Q: What does the single-layer tool (HSE06, on r2SCAN+D4's structure) give for Bi₂O₃ (bismuth sesquioxide) in P4̄?
A: The E_g (HSE06, freestanding monolayer) is 1.02 eV.

Task: estimate the the single-layer tool (HSE06, on r2SCAN+rVV10's structure) result for AlSi₁₂C₁₂NH in P3̄m1.
Answer: E_g (HSE06, freestanding monolayer) 0.97 eV

Q: What does the single-layer tool (HSE06, on r2SCAN+rVV10's structure) give for Bi₂MgO₆ (magnesium bismuthate) in P3̄1m?
A: The E_g (HSE06, freestanding monolayer) is 2.93 eV.